Calculations on randomly placed Re atoms on Al sites in Al [Fm-3m] (12.0 per 100 lattice sites) with PBEsol yield a root-mean-square displacement of atoms from their ideal lattice positions of 0.13 Å and a max. principal strain vs. ideal crystal of equal volume, any cell, ±2 % points of 0.7 %.
With PBEsol, we obtain for randomly distributed Zr_Al substitutional defects in copper dialuminide [I4/mcm, #140] (defect-to-lattice-site ratio 6.2:100, corresponding to 9% of the aluminum positions) (remark: many defects may have changed form on relaxing; not fully relaxed) a root-mean-square displacement of atoms from their ideal lattice positions of 0.22 Å and a max. principal strain vs. ideal crystal of equal volume, any cell, ±2 % points of 1.3 %.